Relaxed structures from a DFT study of the gas-phase oxidative addition Ru(CH2CHCH2)2 + N2H4 → Ru(CH2CHCH2)2(NH2)2

They can include metastable forms and fragments. Learned potentials proposed many of the starting structures.

A free molecule (6 C, 14 H, 2 N and 1 Ru atoms, singlet), relaxed in ωB97X-D3(BJ):
23
pbc="F F F"
Ru -0.178 0.131 -0.335
C -0.661 -1.886 0.343
H -1.265 -2.032 1.243
H -1.077 -2.332 -0.561
C 0.729 -1.708 0.505
H 1.129 -1.645 1.519
C 1.518 -1.223 -0.559
H 2.53 -0.878 -0.327
H 1.383 -1.584 -1.579
C -0.978 0.828 1.571
H -1.55 1.705 1.266
H -1.518 0.138 2.226
C 0.428 0.862 1.666
H 0.921 0.146 2.328
C 1.2 1.492 0.668
H 0.91 2.455 0.247
H 2.276 1.294 0.653
N -0.967 1.747 -1.052
H -1.369 1.813 -1.975
H -1.039 2.631 -0.57
N -0.701 -0.527 -2.079
H -1.163 0.038 -2.776
H -0.557 -1.466 -2.422

The reactants' complex (6 C, 14 H, 2 N and 1 Ru atoms, singlet), relaxed in ωB97X-D3(BJ):
23
pbc="F F F"
Ru -0.23 -0.257 0.183
C 0.768 -1.738 -1.019
H 1.476 -1.527 -1.829
H -0.003 -2.481 -1.285
C 1.253 -1.734 0.325
H 2.27 -1.39 0.544
C 0.319 -1.907 1.384
H -0.522 -2.607 1.243
H 0.663 -1.828 2.42
C -1.186 1.146 1.566
H -1.856 0.804 2.362
H -1.567 2.011 1.003
C 0.212 1.015 1.761
H 0.611 0.541 2.663
C 1.065 1.281 0.63
H 0.878 2.188 0.03
H 2.135 1.064 0.735
N -1.121 0.974 -1.382
H -2.088 1.159 -1.132
H -0.622 1.859 -1.338
N -1.112 0.416 -2.702
H -1.075 1.154 -3.399
H -0.27 -0.143 -2.764

An intermediate (6 C, 14 H, 2 N and 1 Ru atoms, singlet), relaxed in ωB97X-D3(BJ):
23
pbc="F F F"
Ru -0.019 0.007 -0.007
C -0.589 -2.09 0.057
H -0.425 -2.78 -0.779
H -1.575 -2.197 0.535
C 0.53 -1.777 0.889
H 1.53 -2.15 0.639
C 0.361 -0.778 1.901
H 1.239 -0.473 2.482
H -0.576 -0.757 2.476
C 0.85 1.998 0.039
H 0.605 2.537 -0.889
H 0.841 2.631 0.934
C 1.823 0.953 -0.028
H 2.477 0.748 0.827
C 1.755 0.036 -1.126
H 2.442 -0.819 -1.132
H 1.526 0.424 -2.128
N -1.593 0.721 -1.35
H -1.637 1.685 -1.66
H -2.087 0.125 -2.004
N -2.132 0.585 -0.014
H -2.471 1.473 0.334
H -2.877 -0.103 0.006
